DFT results

otherwise clean GaAs(110), reaction Al(CH3)2* → AlCH3* + CH3* (decomposition of an adsorbed fragment; the group's CH3 moves to a surface Ga atom that is bonded to its site, and its Al atom bonds to a surface As atom that is two bonds from its site) at two bonded surface atoms (Ga-CH3 and As-Al(CH3)2), 1.35 nm² cell by RPBE//r2SCAN+rVV10 (remark: r2SCAN+rVV10 missed its lab check on barriers; the surface rearranged as it relaxed) -> reaction barrier referenced to the starting point of the path 0.56 eV, reverse activation barrier Ea(rev) 0.07 eV